Computed values

We ran GGA-PBE on TaLi2SbO6 (space group R-3) and found that its theoretical Eg^dir is 3.268 eV. When MnBr2 (manganous bromide) (space group C2/m) (at 1 gigapascals) is calculated with rev-vdW-DF2, the largest Br–ligand distance in the first coordination shell is 2.669 Å and the volumetric strain is -4.123 %. We ran SevenNet-l3i5 (machine-learned potential) on Sn2Cu3Co3 (space group Amm2) (-4.5% (001) biaxial strain) and found that its average volume per atom is 13.2 Å^3/atom. When Cu4NaSe3 (space group P4/mmm) is calculated with PET-OMAD-S (machine-learned potential), the C11 is 67.31 GPa, the C12 is 33.19 GPa, the C13 is 40.44 GPa, the C33 is 64.42 GPa and the C44 is -3.60 GPa. We ran GGA-PBE on GdGaO3 (gadolinium orthogallate) (space group C2/m) and found that its lattice constant a is 11.57 Å, its lattice parameter b is 3.346 Å, its lattice parameter c is 7.118 Å, its D_calc is 6.838 g cm⁻³, its nearest-neighbor distance averaged over all atoms is 2.037 Å and its β (conventional cell) is 104.3 degrees. We ran WC on Zr3N4 (space group Fd-3m) and found that its enthalpy of formation is -1.64 eV/atom. When a sheet of ScSbSeTe2 is calculated with revPBE, the enthalpy of formation is -0.77 eV/atom. When SnSi5C6 (space group P3m1) (+4.5% uniaxial strain along [0001], other dimensions held) is calculated with HSE06@PBE, the theoretical VBM–CBM gap is 1.46 eV. When a sheet of Pb2SSe is calculated with GGA-PBE, the theoretical VBM–CBM gap is 1.34 eV. We ran LDA on zinc-blende CdSe (space group F-43m) (+0.5% uniaxial strain along [110]) and found that its D_calc is 5.831 g cm⁻³, its nearest-neighbor distance averaged over all atoms is 2.606 Å, its min. Se–1NN distance is 2.606 Å, its largest Se–ligand distance in the first coordination shell is 2.607 Å and its mean ε_trans is -0.195 %. In the lab, unstrained CdSe (zinc blende, F-43m) shows a density of 5.66 g/cm³. When ScLuSi2O7 (space group C2) is calculated with GGA-PBEsol, the conduction-band effective mass is 2.08 mₑ. When a sheet of InS (indium(II) sulfide) (uniaxially strained by -1.2% along a shortest lattice vector) is calculated with GGA-PBEsol (remark: doubtful), the directional harmonic mean hole mass ⟨1/mh*⟩⁻¹ is 2.694 mₑ. When MgPd (space group P4/mmm) is calculated with GGA-PBE, the DOS within ~0.2 eV of EF is 0.371 states/eV per atom, the Voigt–Reuss–Hill shear modulus is 32.46 GPa, the E_Hill is 87.11 GPa, the energy relative to the CsCl-type phase is -1.76 meV atom⁻¹, the Voigt-Reuss-Hill Poisson ratio ν_VRH is 0.342 and the longitudinal wave speed cL in a polycrystal is 4.534 km s⁻¹. When TiMoSe4 (space group P-3m1) is calculated with vdW-DF-C09 (remark: doubtful: it includes the strain energy of another functional's geometry), the enthalpy of formation is -0.85 eV/atom. We ran r²SCAN on RbAu4Cd6 (space group P-6m2) and found that its D_calc is 10.21 g cm⁻³, its nearest-neighbor distance averaged over all atoms is 2.880 Å, its lattice constant a is 7.973 Å, its lattice parameter c is 4.573 Å and its average distance from the Cd site to its first coordination shell is 3.038 Å. When TiVCN (space group R3m) (uniaxial strain ∥ [0001]: +2.4%) is calculated with GGA-PBEsol, the DOS within ~0.2 eV of EF is 0.410 states/eV per atom, the Fermi velocity averaged over the Fermi surface is 4.264 10⁵ m/s, the E_strained − E_unstrained is 7.631 meV atom⁻¹ and the uniaxial stress (+ tensile, − compressive) is 11.50 GPa.